- Al(CH3)3Cl* dissociating to Al(CH3)2Cl* + CH3* on Al/Cu-terminated η2 CuAl(001) in the b < c < a axis convention: rev-vdW-DF2 (remark: further bonds break past the saddle) d(Al–C) at the transition state for the bond being cleaved 2.83 Å, rigid-slab imaginary frequency at the first-order saddle point, given as a positive number 113 1/cm, Q_ads^TS (Bader, net) -1.24 e, zero-point energy correction to the forward activation energy -0.01 eV
- Si vacancy with added 4 H near the interface of pseudomorphic Si0.75Ge0.25 on Si(001), 3.4 Å from interface 1 on the Si side: r2SCAN (remark: one site in one model; shallow levels aren't counted) stable charge state for E_F from E_V to E_C in Si0.75Ge0.25 0.00 e
- Ni2Si (dinickel silicide) [Pnma], migration of the boron interstitial: PBEsol on rescaled r2SCAN geometries (remark: not checked against measurements; reaching this path from the most stable site may cost more) migration energy for three-dimensional diffusion excluding zero-point energy 1.04 eV, 3D diffusion barrier with r2SCAN zero-point correction 1.00 eV
- one Co adatom on 0.25 ML C/Cu(111): r2SCAN+rVV10 (remark: not checked against measurements; the adatom is metastable, as it's lower once it enters or rearranges the surface; functionals disagree on its spin; the added element's arrangement is assumed) activation energy for adatom hopping along the easiest direction 1.773 eV
- HfF4(100) with one added HfF4 unit, reaction Hf(HCOO)* + F* + HCOOH(g) → Hf(HCOO)2* + HF(g) at the added Hf atom (originally bonded to 6 F), 1.52 nm² cell: rev-vdW-DF2//r2SCAN+rVV10 (remark: not checked against measurements) reaction energy of ligand uptake -0.47 eV
- m-hafnium(IV) oxide, fluorine–titanium complex (F_{i}–Ti_{Hf}), charge -1, atom: F with 3 Hf at 2.18 to 2.35 Å and 6 O at 2.26 to 2.59 Å, part of the defect: r2SCAN ground-state q_Bader(F) -0.80 e
- the reaction Ru(Me-amd)2(CO)2* → Ru(CH3NC(CH3)NCH2)(Me-amd)(CO)2* + H* on Ru(0001) precovered with 15.7 Zn per nm², 1.59 nm² cell, Me-amd: N,N'-dimethylacetamidinate: harmonic transition-state theory on r2SCAN+rVV10//rev-vdW-DF2 (remark: the same calculation in rev-vdW-DF2 missed its lab check on clean surfaces' barriers; may be too fast, as any rise to the separated fragments isn't counted) log10(k_1/s⁻¹), forward step, T = 200 °C 0.4, log10(k_1/s⁻¹), forward step, T = 300 °C 2.5, log10(k_1/s⁻¹), forward step, T = 400 °C 3.9, log10 of the fraction of gas-phase collisions with the surface that lead to reaction at 300 °C -10.0
- 2H-tungsten(IV) sulfide [P6_3/mmc], carbon substitutional on sulfur (C_{S}), 2H stacking, experimental cell dimensions, defect charge -2, trigonal C3v configuration: RPBE mean separation of the defect's carbon atom from 3 neighbouring tungsten atoms 2.041 Å